{"compound": "Mn₂HfSe₆", "space_group": "P-3m1", "method": "r2SCAN+rVV10", "K_0 [GPa]": 36}
{"compound": "Ba₂GeSe₄", "space_group": "P2₁/m", "method": "DFT-r2SCAN", "K_0 [GPa]": 28}
{"compound": "SrP₃", "space_group": "C2/m", "method": "DFT-r2SCAN", "K_0 [GPa]": 51}
{"compound": "ErTiO3Br", "space_group": "C2/m", "method": "DFT-r2SCAN", "K_0 [GPa]": 94}
{"compound": "Th3P2Te", "space_group": "P-3m1", "method": "DFT-r2SCAN", "K_0 [GPa]": 97}
{"compound": "magnesium telluride", "space_group": "Fm-3m", "method": "r2SCAN+rVV10", "K_0 [GPa]": 52}
{"compound": "Ru3Ir5", "space_group": "I-4m2", "method": "DFT-r2SCAN", "K_0 [GPa]": 364}
{"compound": "Rb2NaYCl6", "space_group": "Fm-3m", "method": "DFT-r2SCAN", "K_0 [GPa]": 22}
{"compound": "Ba₂MgCl₆", "space_group": "P2₁/c", "method": "r2SCAN+rVV10", "K_0 [GPa]": 27}
{"compound": "W₈Cr", "space_group": "I4/mmm", "method": "DFT-r2SCAN", "K_0 [GPa]": 313}
{"compound": "CdZr₃N₄", "space_group": "I4/mmm", "method": "DFT-r2SCAN", "K_0 [GPa]": 233}
{"compound": "MgAuZn", "space_group": "Pnma", "method": "r2SCAN+rVV10", "K_0 [GPa]": 79}
{"compound": "BiScO₄", "space_group": "Cmmm", "method": "r2SCAN+rVV10", "K_0 [GPa]": 171}
{"compound": "La₂Ni₂Zn", "space_group": "Immm", "method": "DFT-PBEsol", "K_0 [GPa]": 80}
{"compound": "LaCuGa2", "space_group": "Cmmm", "method": "DFT-r2SCAN", "K_0 [GPa]": 83}
{"compound": "WOF4", "space_group": "I4", "method": "r2SCAN+rVV10", "K_0 [GPa]": 24}